According to LAK, a chalcopyrite silver indium selenide(110) slab [I-42d] (film thickness 10.9 Å) has an ionization potential (IP) of 5.91 eV.
According to rev-vdW-DF2, a nanosheet of SnPbO2 [P4mm] (3-layer) (remark: doubtful) has an ionization potential (IP) of 2.23 eV.
At the GGA-PBE level, a SnGeSeTe(11-20) slab [R3m] (film thickness 4.2 Å) shows an ionization potential (IP) of 4.87 eV.
According to GGA-PBEsol, a Ga5InAs6(10-10) slab [P31m] (film thickness 6.1 Å) has an ionization potential (IP) of 5.38 eV.
At the PBE0@PBE level, a nanosheet of ordered GaTe0.5Se0.5 [R3m] (2-layer) (remark: doubtful) shows an ionization potential (IP) of 5.52 eV.
At the DFT-LDA level, a sheet of BiSbGa2Te6 [Pm] (1 layer) (remark: doubtful) shows an ionization potential (IP) of 5.05 eV.
At the SCAN level, the (001) surface of monoclinic GaAlO3 [C2/m] (11.0 Å film) shows an ionization potential (IP) of 7.09 eV.
At the DFT-LDA level, a BAl2As2Sb(100) slab [Imm2] (film thickness 3.9 Å) shows an ionization potential (IP) of 5.42 eV.